Calculated properties

Task: estimate the GW (G0W0 from HSE06) result for OsTeSe (No. 31).
Answer: theoretical band gap 1.0 eV

Task: estimate the WC result for AgCuAl (No. 164) (in the unit cell of PtCuAl).
Answer: density of states within about 0.2 eV of the Fermi level 0.217 states/eV per atom

Task: estimate the HISS result for Ag2CdSnSe2S2 (No. 6).
Answer: theoretical band gap 0.7 eV

Q: What does r²SCAN give for Sr3Ti2ZrO9 (No. 164) (biaxial ε∥ = -2.4%, (0001) plane)?
A: The lattice constant a is 5.496 Å, the lattice constant c is 7.050 Å, the density is 5.347 g/cm³, the mean distance to the nearest neighbour is 2.101 Å, the shortest distance from Ti to its first shell of neighbours is 1.920 Å and the longest distance from Ti to its first shell of neighbours is 1.954 Å.